When the reaction SiHI3* → SiHI2* + I* on Si-terminated ZrSi2(021) (axes c < a < b) is calculated with harmonic transition-state theory on RPBE//rev-vdW-DF2 (remark: no saddle, as the path falls straight to the products; the reactant is unbound in this method, so this means little), the log10(k1/s⁻¹), forward step, T = 200 °C is 13.0, the log10(k1/s⁻¹), forward step, T = 300 °C is 13.1 and the log10(k1/s⁻¹), forward step, T = 400 °C is 13.1. We ran LAK on r2SCAN geometries on an O atom (bonded to 3 Ga at 1.88 to 1.90 Å) in amorphous oxide with a metal composition of In:Ga:Zn = 1:2:1 (defect-free, quenched sample 4) (remark: such values missed their lab check; a learned potential made the glass) and found that its electric quadrupole coupling constant C_Q of the O-17 nucleus is 4.37 MHz. We ran r2SCAN meta-GGA on an O atom (bonded to 2 In and 1 Zn at 1.95 to 2.11 Å) in amorphous In-Zn oxide (In:Zn = 1:1) (defect-free, quenched sample 1) (remark: such values missed their lab check; a learned potential made the glass) and found that its electric quadrupole coupling constant C_Q of the O-17 nucleus is 3.47 MHz and its electric field gradient asymmetry parameter is 0.80. When the gas-phase reaction Hf(NCO)(OMe)3 → Hf(OMe)3 + NCO is calculated with a collision-limit estimate on ωB97M-V//PBE0-D3(BJ) (remark: not checked against measurements), the log10 k∞ (s⁻¹), upper bound, 200 °C is -37.5, the log10 k∞ (s⁻¹), upper bound, 300 °C is -27.3 and the log10 k∞ (s⁻¹), upper bound, 400 °C is -20.2. We ran r2SCAN meta-GGA on Al-La divacancy in Al2La (space group Fd-3m) (remark: this method missed its lab check on diffusion in compounds) and found that its activation energy for migration is 0.89 eV and its Ea of diffusion including the defect formation energy, stoichiometric compound at 300 °C is 3.38 eV. We ran LAK on r2SCAN geometries on Si3Ge (space group P-4m2) in which Bi replaces 0.694% of the Si atoms (2.5×10²⁰ cm⁻³) (ordered alloy, periodic array of neutral dopants, site beside 2 Si and 2 Ge, at the undoped r2SCAN lattice, site symmetry mm2, no spin-orbit coupling) (remark: not checked against measurements; another form is close in energy, and other methods may prefer it) and found that its EF − EC (rigid-band approximation, undoped host at the same electron concentration) is 0.226 eV and its rigid-band density of states at the Fermi level of the undoped host at the same electron concentration is 2.7e+21 per eV per cm³. We ran HSE06 hybrid DFT on an O vacancy near the interface of Hf0.5Zr0.5O2/SiO2 on Si(001) (1.8 Å into the amorphous Hf0.5Zr0.5O2 from interface 3, the second interface of SiO2 with Hf0.5Zr0.5O2, at a site bonded to 1 Hf + 1 Si) (remark: one site in one model) and found that its total spin moment in charge state 0 is 0.00 μ_B and its shortest Si–Hf separation across the vacancy, charge state 0 is 2.73 Å. When H⁺ bound to O at the 180° (110) domain wall in orthorhombic Pca2_1 HfO2 (with the tetragonal pattern reversed and the polar layers in register, charge +1, defect at (0.25, 0.75, 0.25) of the non-polar parent's cell, 3-fold O site, one defect per 73 Å² of wall, wall moving with oxygen crossing the cation plane) is calculated with LDA on r2SCAN+rVV10 geometries (remark: not checked against measurements; depends on the cell's width; a lower path may be missing; uncorrected for its images' field, which can attract the wall), the Eb (wall step through the defect, easier direction) is 0.224 eV, the activation energy of the single wall step that crosses the defect, taken in the harder direction is 0.334 eV, the ΔE_barrier for the DW to pass the defect, overall, easier direction is 0.436 eV and the highest overall energy barrier for domain-wall motion past the defect in the harder direction is 0.437 eV. We ran r2SCAN ΔSCF on r2SCAN+rVV10 geometries on a surface Al atom (bonded to 4 O, and to O of the adsorbate; 1.7 Å below the adsorbate-free surface's top heavy atom) beside intact adsorbed AlMe2(OiPr) on amorphous Al2O3 with 7.2 OH per nm² (coverage 0.90 per nm²) (remark: its lab check passed, but had no case like this; one small patch, and a learned potential made the glass; the surface is metastable, as it has a lower form; a bond of the surface opens) and found that its ΔBE(Al 2p3/2) vs. the substrate peak is 0.58 eV, its Al 2p3/2 CLS in the initial-state approximation, relative to the substrate peak is 0.48 eV and its final-state contribution to the Al 2p3/2 core-level shift relative to the substrate peak is 0.10 eV. We ran HSE06 on r2SCAN geometries on a Zn atom (neighbours O at 1.97, 2.02, 2.02 and 2.22 Å; H at 1.67 Å; nearest metal Zn at 2.86 Å; 1.67 Å from the defect) at interstitial H (charge 0; as H on metal; nearest metals Zn at 1.7 Å, Zn at 1.7 Å, Zn at 2.6 Å, Zn at 2.8 Å and Zn at 2.9 Å) in amorphous indium zinc oxide with an atomic In:Zn ratio of 1:5 (remark: a learned potential made the glass; this form is never the stable one in HSE06) and found that its integrated s spin density within the atom's PAW sphere is -0.009 electrons, its atomic p spin population (PAW sphere) is 0.009 electrons and its on-site d spin population (PAW sphere) is 0.072 electrons. When the aqueous oxidation of the Si-C bond of Si(OH)3-CH2SiH3 (a cluster model of SiC or SiCO) by HO2⁻ (3 further explicit waters, etchant at 1 mol/L, multistep oxidation) is calculated with B3LYP-D4/C-PCM (remark: this method missed its lab check), the Gibbs free energy rise ΔG (25 °C, between the two barrier-defining points of ωB97M-V) is 116.5 kJ mol⁻¹. We ran r2SCAN+rVV10 on tin-doped monoclinic HfO2, S.G. P21/c, 6.25% cation-site doping, 3.12% of O sites vacant and uncompensated (stress-free, one quasi-random Hf30Sn2O62 cell) and found that its mean Sn charge state from Bader partitioning, positive for electron loss is 1.45 e, its mean Hf charge state from Bader partitioning, positive for electron loss is 2.71 e and its mean O charge state from Bader partitioning, positive for electron loss is -1.36 e. When one He atom in a-SiBCN containing 8 at.% H (Si28B24N54C8H10 cell) (at one cell's bottleneck, in a ring of 5 Si, 2 B and 7 N atoms, centred 1.64 Å from the nearest atom of the undisturbed glass, closest contact He to H 1.75 Å, at the transition state) is calculated with r2SCAN+rVV10 (remark: the glass is a bond-switching model), the harmonic vibrational frequency of the guest's highest mode with the glass atoms frozen is 450 cm⁻¹ and the 2nd highest guest harmonic frequency in the frozen-host approximation is 300 cm⁻¹. When the gas-phase reaction [W(OMe)5]2 → 2 W(OMe)5 is calculated with ωB97M(2)//PBE0-D3(BJ) (remark: not checked against measurements; a ground state's spin is unsure), the dissociation enthalpy (T = 298 K) is 175.0 kJ mol⁻¹. When a single Ru adatom on Cu(111) with Co in a quarter of its top layer is calculated with RPBE (remark: not checked against measurements; the added element's arrangement is assumed), the hopping barrier along the easiest diffusion direction is 0.838 eV and the exchange-mechanism migration barrier of the adatom at the surface is 1.007 eV. When the Pt_Si defect in 3C-SiC is calculated with DD-RSH-CAM, the shortest Pt–C bond length, q = -1 is 2.07 Å and the magnitude of the Pt displacement from its lattice site for defect charge -1 is 0.01 Å. When solid Al(C5H7O3)3 (C5H7O3 has SMILES COC(=O)C=C(C)[O-]) (molecular crystal, space group P-1, 2 formula units per primitive cell) is calculated with rev-vdW-DF2 (remark: this method missed its lab check on differences between like compounds; melting and decomposition are ignored; this method overstates metal-organics' vapor pressures, on average over tenfold; a very soft mode may overstate the entropy and pressure; this functional's sublimation energies depend on the pseudopotentials), the log10 of the vapor pressure in Pa at 25 °C is -3.7, the log10 of the vapor pressure in Pa at 75 °C is -0.2, the log10 of the vapor pressure in Pa at 125 °C is 2.4, the log10 of the vapor pressure in Pa at 175 °C is 4.4 and the sublimation temperature T_sub at a vapour pressure of 1 mmHg is 392 K. When a C atom (bonded to 3 H and N; one of 6 alike) of intact adsorbed SiH(NMe2)3 on bare Si(100), with buckled dimers (p(2×2)) (coverage 0.85 per nm²) is calculated with r2SCAN on r2SCAN+rVV10 geometries (remark: at best metastable, as a reacted form is lower), the ground-state QTAIM charge of C is 0.41 e, the Bader charge of C with the core hole (hole charge included) is -0.73 e, the extra electrons in the adsorbate's Bader volumes with the core hole relative to the ground state (overestimate of charge transfer) is 0.20 and the max–min spread in initial-state C 1s chemical shifts among like atoms is 0.28 eV. When interstitial I diffusion in CuAl2 (space group I4/mcm) (on the way I takes a site of Al and pushes that atom out, in the slowest direction, within the (001) plane) is calculated with r2SCAN+rVV10 + harmonic transition-state theory on rescaled r2SCAN geometries and vibrations (remark: not checked against measurements; the small cell strains the interstitial, raising its energy; the small cell strains the saddle, raising its energy; the whole cell distorts at a saddle, so it may depend much on the cell's size; one saddle of the network is mostly a move of host atoms, with an assumed prefactor; most of the impurity would be trapped at vacancies, so a measured diffusivity would be lower), the log10 diffusivity (m²/s, T = 100 °C) is -27.4, the log10 diffusivity (m²/s, T = 400 °C) is -18.2, the log10 diffusivity (m²/s, T = 800 °C) is -13.9, the diffusion activation energy Q (from the slope of the Arrhenius plot at 400 °C) is 1.53 eV and the base-10 logarithm of the Arrhenius prefactor for diffusion in m²/s at 400 °C is -6.8. We ran ωB97M-V//ωB97X-D3(BJ) on anion dissociation (TaF(NH2)⁻ → Ta(NH2) + F⁻, gas phase) (remark: not checked against measurements; a ground state's spin is unsure) and found that its E_diss at 0 K is 3.91 eV. When gaseous Ru(CNMe) (name: (methyl isocyanide)ruthenium) is calculated with B2GP-PLYP-D3(BJ)//ωB97X-D3(BJ) (remark: not checked against measurements; spin-contaminated), the electron affinity E(optimized neutral) − E(optimized anion) is 0.70 eV and the anion vertical detachment energy is 0.85 eV. We ran r2SCAN+rVV10 on chromium-doped Hf0.5Zr0.5O2 in the polar Pca2_1 phase, Cr on 12.5% of cation sites with compensating V_O on 3.12% of O sites (stress-free, one quasi-random Hf14Zr14Cr4O62 cell) (remark: not checked against measurements) and found that its calculated Eg (counting any defect levels) is 2.13 eV. We ran r2SCAN meta-GGA on a Ga atom (bonded to 4 O; 3.18 Å from the defect) at interstitial H (charge -1; as H on metal; nearest metals Ga at 1.5 Å, Ga at 3.2 Å and In at 4.0 Å) in low-density non-crystalline InGaZnO4 (mass density 4.75 g/cm³) (remark: not checked against measurements; a learned potential made the glass; usually not the lowest form at this charge; without the cell's charged background, about 0.2 eV higher per unit of positive charge; with the core hole its sign may differ) and found that its Ga 1s BE shift (initial state only) vs. mean Ga BE of the defect-free film is -0.13 eV and its initial-state contribution to the Ga 1s binding energy shift, referenced to the same atom with no defect present is 0.03 eV. We ran rev-vdW-DF2//r2SCAN+rVV10 on the etch reaction SnF4(s) + H(Me2amd)(g) → SnF3(Me2amd)(g) + HF(g) (Me2amd = N,N'-dimethylacetamidinate) of bulk solid phase of SnF4 (space group I4/mmm) (remark: only r2SCAN+rVV10 has a lab check's verdict) and found that its overall energy of reaction per atom etched is 0.83 eV.